Compound  Symmetry  Theory  Atomic volume [Å³ per atom]
SrCaBr2  R-3m  hybrid DFT (HSE06)  44.1